DFT results

Q: What does HSE06 on r2SCAN geometries give for an O atom (bonded to 1 In, 1 Ga and 1 Zn; to 1 In, 1 Ga and 2 Zn without the defect; 3.31 Å from the defect) at interstitial H (charge +1; as a hydroxyl; nearest metals In at 2.4 Å, In at 2.6 Å, Ga at 2.9 Å, Ga at 3.0 Å and Zn at 3.2 Å) in low-density amorphous InGaZnO4 (5.24 g/cm³) (remark: such values missed their lab check; a learned potential made the glass)?
A: The nuclear quadrupole coupling constant C_Q of ¹⁷O is 4.01 MHz.